Calculated properties

According to SG4, substitutional Sb on the Se site (Sb$_{Se}$) (site 5 of 7) in W$_{3}$MoSe$_{7}$Te (space group Pm, no. 6) (1/28 substitution) (remark: doubtful: it includes the strain energy of another functional's geometry) has a substitution energy of 2.2 eV.
At the optB88-vdW level, substitutional Pd on the Cu site (Pd$_{Cu}$) in AgCu$_{4}$Bi (space group F$\bar{4}$3m, no. 216) (1/16 substitution) (remark: doubtful: it includes the strain energy of another functional's geometry) shows a substitution energy of -0.5 eV.
At the SevenNet-0 (machine-learned potential) level, substitutional Ga on the vanadium site (Ga$_{V}$) in HfVS$_{4}$ (space group P$\bar{3}$m1, no. 164) (1/6 substitution) (remark: doubtful: it includes the strain energy of another functional's geometry) shows a substitution energy of 1.1 eV.
According to r2SCAN-L, substitutional Zr on the Ti site (Zr$_{Ti}$) in TiRh$_{7}$ (space group Fm$\bar{3}$m, no. 225) (1/4 substitution) (remark: doubtful: it includes the strain energy of another functional's geometry) has a substitution energy of -0.2 eV.
According to SevenNet-0 (machine-learned potential), Br substituting for Cl in KClF6 (space group R-3) (1 in 4) has a substitution energy of -2.5 eV.
According to r2SCAN+rVV10, substitutional Zn on the Al site (Zn$_{Al}$) in CrAlF$_{6}$ (space group P$\bar{3}$1c, no. 163) (1/6 substitution) has a substitution energy of 6.7 eV.
According to DFT (PBEsol), substitutional Bi on the S site (Bi$_{S}$) (next to 3 Cr and 1 Ni) in Cr$_{4}$NiGaS$_{8}$ (space group I$\bar{4}$m2, no. 119) (1/16 substitution) has a substitution energy of 2.6 eV.
At the r2SCAN meta-GGA level, Al substituting for Ga in Mg2Ir5GaB2 (space group P4/mbm) (1 in 4) shows a substitution energy of -0.8 eV.
According to DFT (PBEsol), substitutional Ti on the Al site (Ti$_{Al}$) in In$_{4}$AlSb$_{5}$ (space group I$\bar{4}$, no. 82) (1/4 substitution) (remark: doubtful) has a substitution energy of 1.0 eV.
According to DFT (PBEsol), substitutional Fe on the Be site (Fe$_{Be}$) (next to 10 Be, 1 Ni and 3 Zn) in Be$_{6}$NiZn (space group R$\bar{3}$m, no. 166) (1/24 substitution) has a substitution energy of 0.1 eV.
At the r2SCAN+D3(BJ) level, substitutional As on the O site (As$_{O}$) in alpha-dilithium oxide (1/16 substitution) shows a substitution energy of 8.4 eV.
At the r2SCAN meta-GGA level, substitutional I on the Br site (I$_{Br}$) in RbBrCl$_{2}$ (space group R$\bar{3}$m, no. 166) (1/12 substitution) shows a substitution energy of -0.2 eV.